Calculated properties

1. dimerized Si0.5Ge0.5(100)-(2×1) with all dimer atoms singly capped by fluorine, etch step (*Si)SiF3 + *Ge-F → *Si-*Ge + SiF4(g), where the two that stay were already bonded before the step (SiF4 leaving, with a neighbour's F; once the site has reacted with 2 F2), cleaving the 2.33 Å bond of the Si initially bound to F (1.56, 1.58, 1.60 Å) and a second Si (2.33 Å), 1.22 nm² slab cell: rev-vdW-DF2//r²SCAN+rVV10 (remark: r2SCAN+rVV10 missed its lab check on barriers; may include the relief of strain in an etched pit; one random arrangement of the alloy) activation energy of the reverse reaction starting from the adsorbed products 0.92 eV
2. a Si dangling bond (backed by three O) near the interface of SiO2 on Si0.5Ge0.5(001) strained to Si, 3.6 Å into the amorphous SiO2 from interface 2, total charge 0, reaction: Si-H + NH3 → Si-NH2 + H2: RPBE (remark: one path at one site in one model; the products have a lower arrangement; not checked against measurements) ETS − EFS 1.51 eV
3. chlorinated monoclinic HfO2(-111), with 9.2 Cl per nm², ligand transfer Cl* + Ga(CH3)3 → CH3* + GaCl(CH3)2, which hands CH3 to a top Hf atom (originally bonded to 4 O and 3 Cl), 1.31 nm² cell: HSE06-D3(BJ)//r²SCAN+rVV10 (remark: r2SCAN+rVV10 missed its lab check on barriers; a far lower form of the product probably exists; a lower path may exist; includes the strain of a crowded layer; the saddle may be that of another motion) activation energy of the reverse reaction, measured from the adsorbed products 1.12 eV
4. AlN(10-10) with all outermost Al and N atoms singly capped by F and H respectively, etch step *Al + *NH2 + HCl(g) → *Al-Cl + NH3(g) (HCl turning NH2 into NH3; once the site has reacted with 1 HCl), 0.93 nm² surface cell: r²SCAN+rVV10 (remark: not checked against measurements; a higher saddle may lie on the way; includes the relief of any strain from the step before; the saddle covers only a later part of the step; the saddle covers only part of the step) activation energy Ea of the reverse reaction from an intermediate 3.34 eV
5. an O vacancy near the interface of nitrided SiO2 on the polar faces of 4H-SiC, 0.4 Å into the amorphous SiO2 from interface 1, the Si face, (0001), of 4H-SiC against nitrided SiO2, total charge 0, reaction: Si-Si + NH3 → Si-NH2 + H-Si: hybrid DFT (HSE06) (remark: one path at one site in one model; an end point may not be fully relaxed; may include a change elsewhere in the stack; more than one step, with one saddle converged; not checked against measurements) ETS − EFS 1.26 eV
6. hydrogen-terminated germanium (110) with one Ge-H bond per top-layer atom, etch step (*Ge)(*GeH)GeI2 + HI(g) → (*Ge)GeI3 + *GeH2 (HI breaking the Ge-Ge chain bond; once the site has reacted with 1 HI), 1.36 nm² surface cell: r²SCAN+rVV10 (remark: this method missed its lab check on barriers; a higher saddle may lie on the way; a lower path may exist; other bonds change too; the saddle covers only a later part of the step; the saddle covers only part of the step) Ea (reverse) 2.20 eV
7. beta-Si3N4 (0001) surface bearing 6.0 NH2 and 6.0 NH per nm², etch step (*N)2(*NH)Si(NH2) + HF(g) + NH3(g) → (*N)(*NH)SiF(NH2) + *NH + NH3(g) (HF breaking the Si-N back bond (to *N), with NH3 as the proton's relay), 1.50 nm² surface cell: RPBE//r²SCAN+rVV10 (remark: r2SCAN+rVV10 missed its lab check on barriers) reverse reaction barrier with an intermediate as the initial state 0.22 eV
8. regular Si-O bond near the interface of HfO2 on Si(001), 0.1 Å into the Si from interface 2, the lower (001) face of Si against HfO2, total charge 0, reaction: Si-O + H2 → Si-H + H-O: r²SCAN+rVV10 (remark: one path at one site in one model; the products have a lower arrangement; not checked against measurements) ETS − EFS 0.65 eV, ΔE = E_final − E_initial 1.63 eV
9. GaN(10-10), with one NH2 on each top Ga and one H on each top N, etch step *Ga + *NH2 + HF(g) + NH3(g) → *Ga-F + NH3(g) + NH3(g) (HF turning NH2 into NH3, with NH3 as the proton's relay), 0.99 nm² cell: r²SCAN+rVV10 (remark: not checked against measurements; a barrierless path may exist; a higher saddle may lie on the way; the saddle covers only a later part of the step; the saddle covers only part of the step) activation energy Ea of the reverse reaction from an intermediate 0.19 eV
10. bare (110)-oriented GaAs substrate, etch step *AsH2 + *AsH → *As + AsH3(g) (AsH3 forming from AsH2 and a neighbouring AsH; once the site has reacted with 3 HCl), 1.35 nm² surface cell: RPBE//r²SCAN+rVV10 (remark: not checked against measurements; the initial surface may have a lower form; the product's form varies between like surfaces) activation energy of the reverse reaction starting from the adsorbed products 0.54 eV
11. Si(111), with one H on each top Si atom, etch step (*Si)2SiI2 → the surface without it + SiI2(g) (SiI2 leaving; once the site has reacted with 1 HI), 1.15 nm² cell: r²SCAN+rVV10 (remark: this method missed its lab check on barriers; the product is barely a minimum; the saddle may be that of another motion) activation energy of the reverse reaction starting from the adsorbed products 0.01 eV
12. MgO (100) surface, no adsorbates, ligand transfer O* + PCl3 → O-PCl2* + Cl*, which hands Cl to a top Mg atom (originally bonded to 5 O), 1.41 nm² surface cell: HSE06-D3(BJ)//r²SCAN+rVV10 (remark: not checked against measurements; a higher saddle may lie on the way; the saddle covers only a later part of the step; the saddle covers only part of the step; the saddle may be that of another motion) Eb,rev 0.05 eV